{"compound": "Mo2N", "space_group": "I41/amd", "system": "free-standing 1.19 nm thick (001) film, 18 atomic layers", "method": "PBEsol + non-self-consistent spin-orbit coupling on rescaled r2SCAN geometries", "density of states at the Fermi level [states/(eV atom)]": 0.628}
{"compound": "W2C (ditungsten carbide)", "space_group": "P-31m", "system": "Pt_i defect", "method": "PBEsol on r2SCAN geometries", "remark": "not checked against measurements", "Pt defect formation energy (reference: elemental bulk Pt) [eV]": 4.52}
{"compound": "clean p(2×2)-reconstructed Ge(100) surface with asymmetric (buckled) dimers after uptake of 9.4 S atoms/nm²", "system": "reaction 1/2 S2(g) → S(surface), surface area of 1.28 nm² per cell", "method": "HSE06//r2SCAN+rVV10", "remark": "r2SCAN+rVV10 missed its lab check on metals; a rebuilt layer, which a real surface needn't reach", "cumulative average reaction energy up to this coverage, starting from zero [eV]": -1.52, "incremental reaction energy, averaged from 6.2 per nm² up to this coverage [eV]": -1.21}
{"compound": "chlorine-passivated Si0.5Ge0.5(100)-2×1 surface (one Cl on each dimer atom)", "system": "Ga atom (in C4H10Ga; bonded to 2 C, and to 2 Cl of the surface) of reacted GaEt3 (split into C4H10ClGa (with Cl from the slab, on Cl) and C2H5 (on Ge)), adsorbate coverage of 0.82 per nm²", "method": "r2SCAN on r2SCAN+rVV10 geometries", "remark": "one random arrangement of the alloy; other products may be lower", "Ga Bader charge (ground state) [e]": 1.30, "Bader charge of Ga with the core hole (hole charge included) [e]": 1.55, "ΔN_Bader of the adsorbate (core-hole state minus ground state, overestimates charge transfer)": 0.32}
{"compound": "unsupported 6-cation-layer (001) slab cleaved from ferroelectric o-ZrO2 (Pca21)", "system": "polar axis c, with 1 × (O added as a peroxide) on each face per 27 Å² cell, faces named by its polarization as cut", "method": "HSE06 on r2SCAN+rVV10 geometries", "remark": "not checked against measurements; the film left that phase as it relaxed, and what it became depends on the search", "electron potential energy in vacuum outside the positive polar surface minus that outside the negative one [eV]": 0.00}
{"compound": "h-boron nitride", "space_group": "P63/mmc", "system": "(B_N + Be_B) complex, at the measured lattice, charge 0, spin 1/2, about Cs symmetry, nucleus: N with 3 B at 1.45 to 1.47 Å, 2.51 Å from the atom with the most spin, mean of 2 alike", "method": "DFT-HSE06", "remark": "the sign means little, as η is near 1", "¹⁴N nuclear quadrupole coupling constant [MHz]": 0.25, "EFG asymmetry parameter η": 0.92}
{"compound": "aqueous cleavage of the Ti-N bond of Ti(OH)3-NHTi(OH)3 (a cluster model of the oxidised surface of a nitride of Ti) by two HF", "system": "extra explicit H2O: 3, etchant: 1 mol/L, preassociated, pathway: metal binds incoming ligand first", "method": "PBE0-D3(BJ)/SMD//B3LYP-D4", "remark": "this method missed its lab check; includes the metal's uptake of water; the metal may hold too few waters; forms with a further bridge, which can be much lower, were left out", "complexation free energy at 25 °C (reactant complex minus separated reactants) [kJ mol⁻¹]": -34.4}
{"compound": "wurtzite gallium nitride", "system": "(B_Ga + F_i) complex, charge 0, spin 1/2, about Cs symmetry, nucleus: N with 3 Ga at 1.90 to 1.92 Å and 1 F at 2.00 Å, with the most spin", "method": "DD-PBE0 on HSE06 geometries", "isotropic ¹⁴N hfcc [MHz]": 33.0, "¹⁴N dipolar HFCC A_dip (A∥ = A_iso + 2A_dip) [MHz]": 40.5, "¹⁴N nuclear quadrupole coupling constant [MHz]": 3.93, "spin-up minus spin-down electron count in the atom's Voronoi cell [electrons]": 0.815}